{"formula": "BN", "sg": "F-43m", "case": "interstitial B, charge +1, atom: B with 4 N at 1.55 to 1.63 Å, 2.7 Å from the defect", "xc": "r2SCAN ΔSCF", "remark": "such values missed their lab check, which had only other elements", "B 1s core-electron binding energy shift (ΔCEBE) relative to the pristine lattice [eV]": 0.88, "initial-state B 1s binding-energy shift with respect to the pristine crystal [eV]": 0.97, "final-state relaxation contribution to the B 1s BE shift from the perfect-lattice value [eV]": -0.09}